compound & space group & method & result \\
\hline
wurtzite CdTe & P63mc & DFT-r2SCAN & temperature coefficient of the conduction band edge at 300 K (fixed lattice) -0.16 meV/K; ZPR_c at fixed lattice constants -13 meV; CBM renormalization at 300 K without thermal expansion -54 meV \\
diamond cubic Si & - & DFT-r2SCAN & temperature coefficient of the conduction band edge at 300 K (fixed lattice) -0.08 meV/K; ZPR_c at fixed lattice constants -25 meV; CBM renormalization at 300 K without thermal expansion -39 meV \\
tetragonal Ag$_{2}$CdSiS$_{4}$ & No. 121 & DFT-r2SCAN & valence band edge slope dE_v/dT at 300 K with fixed lattice parameters 0.21 meV/K; shift of the valence band top due to zero-point vibrations in a fixed cell 54 meV; fixed-lattice ΔE$_{VBM}$(300 K) 98 meV \\
orthorhombic SrSi$_{6}$N$_{8}$ & No. 44 & DFT-r2SCAN & temperature coefficient of the conduction band edge at 300 K (fixed lattice) -0.30 meV/K; ZPR_c at fixed lattice constants -256 meV; CBM renormalization at 300 K without thermal expansion -307 meV \\
roquesite (CuInS$_{2}$) & - & DFT-r2SCAN & valence band edge slope dE_v/dT at 300 K with fixed lattice parameters -0.03 meV/K; shift of the valence band top due to zero-point vibrations in a fixed cell 14 meV; fixed-lattice ΔE$_{VBM}$(300 K) 4 meV \\
chalcopyrite ZnGeAs2 & I-42d & DFT-r2SCAN & valence band edge slope dE_v/dT at 300 K with fixed lattice parameters 0.08 meV/K; shift of the valence band top due to zero-point vibrations in a fixed cell 12 meV; fixed-lattice ΔE$_{VBM}$(300 K) 30 meV \\
orthorhombic SrAl$_{2}$Se$_{4}$ & No. 66 & DFT-r2SCAN & temperature coefficient of the conduction band edge at 300 K (fixed lattice) -0.26 meV/K; ZPR_c at fixed lattice constants -58 meV; CBM renormalization at 300 K without thermal expansion -110 meV \\
tetragonal CuMg$_{2}$InS$_{4}$ & No. 121 & DFT-r2SCAN & temperature coefficient of the conduction band edge at 300 K (fixed lattice) -0.29 meV/K; ZPR_c at fixed lattice constants -55 meV; CBM renormalization at 300 K without thermal expansion -114 meV \\